Simulation summary

Within WC, MnNi2Al3 in P4/mmm is found to have a net spin moment of 0.00 μ_B/atom.
Within hybrid DFT (HSE06), the Cr-Pd compound CrPd$_{12}$ in Im-3 (remark: not the ground state) is found to have a net spin moment of 0.01 μ_B/atom.
Within DFT (r2SCAN), the Fe-Co-Zn compound FeCoZn in P6$_{3}$/mmc (with the lattice vectors of FeCoSi) is found to have a net spin moment of 1.31 μ_B/atom.
Within DFT (r2SCAN), cesium manganese osmium oxide (CsMnOsO$_{6}$) in P-31m is found to have a net spin moment of 0.23 μ_B/atom.